We ran hybrid DFT (HSE06) on the (101) face of Ti2Pd2InBi [No. 122] (TiBi termination above Pd and TiIn, from the bulk band edges) and found that its EA is 3.69 eV.
We ran DFT (r2SCAN) on the (010) face of olivine-type NaHoGeO4 (half a layer of Na termination above O, from the bulk band edges) (remark: 4f levels left out) and found that its EA is 2.14 eV.
When the (0001) face of PdGeF6 [No. 148] (half a layer of Pd termination above 3 F, from the bulk band edges) is calculated with hybrid DFT (HSE06), the EA is 5.70 eV.
When the (0001) face of Ca3Mg2Cu2As4 [No. 164] (Mg termination above As, from the bulk band edges) is calculated with DFT (r2SCAN), the EA is 1.94 eV.
When the (10-116) face of ordered ZnTe0.25Se0.75 [No. 160] (Zn4TeSe3 termination above Zn4TeSe3, from the bulk band edges) is calculated with r²SCAN+rVV10, the EA is 4.18 eV.
When the (100) face of Bi2Al4O9 [No. 55] (Bi termination above AlO2, from the bulk band edges) is calculated with hybrid DFT (HSE06), the EA is 1.52 eV.
We ran DFT (r2SCAN) on the (101) face of BaPr2MnS5 [No. 140] (S termination above BaMn, from the bulk band edges) (remark: 4f levels left out) and found that its EA is 3.03 eV.
We ran hybrid DFT (HSE06) on the (102) face of BaAgSeF [No. 129] (AgF termination above Se, from the bulk band edges) and found that its EA is 2.31 eV.
We ran r²SCAN+U on the (001) face of CaFeO2Cl [No. 12] (Cl termination above Ca, from the bulk band edges) and found that its EA is 3.52 eV.
We ran hybrid DFT (HSE06) on the (101) surface of Cs2WS4 [Pnma] (ending in 2 S over Cs, from the bulk band edges) and found that its EA is 3.01 eV.
We ran DFT (r2SCAN) on the (100) face of Cu2ZnSnSe2S2 [No. 42] (Cu2S2 termination above ZnSnSe2, from the bulk band edges) and found that its EA is 5.41 eV.
When the (010) face of marcasite-type iron diselenide (Se termination above Fe, from the bulk band edges) is calculated with DFT (r2SCAN), the EA is 4.23 eV.
We ran hybrid DFT (HSE06) on the (10-11) face of CaBe2As2 [No. 164] (Be termination above As, from the bulk band edges) and found that its EA is 2.62 eV.
We ran hybrid DFT (HSE06) on the (101) face of alpha-sodium amide [No. 70] (H termination above Na, from the bulk band edges) and found that its EA is 1.56 eV.
We ran hybrid DFT (HSE06) on the (011) face of CsKMo3O10 [No. 2] (O termination above O and CsO, from the bulk band edges) and found that its EA is 3.23 eV.
We ran DFT (r2SCAN) on the (001) surface of Cs2NaCo(CN)6 [P21/c] (ending in N over half a plane of Cs and C, from the bulk band edges) and found that its EA is 1.96 eV.
When the (110) face of Ag4P2S7 [No. 15] (S termination above Ag and 2 S, from the bulk band edges) is calculated with hybrid DFT (HSE06), the EA is 3.58 eV.
We ran hybrid DFT (HSE06) on the (100) face of FePdTeO6 [No. 102] (O termination above 2 O, from the bulk band edges) and found that its EA is 6.10 eV.
When the (10-14) surface of CaGa2As2 [R-3m] (ending in Ga over CaAs2, from the bulk band edges) is calculated with hybrid DFT (HSE06), the EA is 2.80 eV.
When the (102) face of Cu2BeSiSe4 [No. 121] (Cu2BeSiSe4 termination above Cu2BeSiSe4, from the bulk band edges) is calculated with DFT (r2SCAN), the EA is 4.12 eV.
When the (110) face of Ag2ScGaSe4 [No. 82] (AgGaSe2 termination above Se, from the bulk band edges) is calculated with r²SCAN+rVV10, the EA is 4.40 eV.
When the (011) face of PbP7 [No. 14] (P termination above Pb, from the bulk band edges) is calculated with hybrid DFT (HSE06), the EA is 3.44 eV.
When the (101) face of chalcopyrite copper aluminum diselenide (Se termination above Al, Se and Al, from the bulk band edges) is calculated with hybrid DFT (HSE06), the EA is 3.73 eV.
We ran hybrid DFT (HSE06) on the (011) surface of Pb6CdTeO10 [C2221] (ending in 2 Pb (out of Pb2O2) over 2 O (out of Pb2O2) and PbO, from the bulk band edges) and found that its EA is 2.76 eV.